Compound & System & Functional & Remark & E(0/-1) − E$_V$, with E$_V$ of GaAs [eV] \\
\hline
an As dangling bond (backed by three Ga) with added H near the interface of HfO2 on GaAs(110) & 1.1 Å into the GaAs from interface 2, the lower (110) face of GaAs against HfO2 & HSE06 & one site in one model; one charge is only metastable; a lower structure may be missing; the passivant doesn't stay bonded at the defect; the defect moves or rebonds away from this site; its depth differs with its charge; this method missed its lab check & 1.58 \\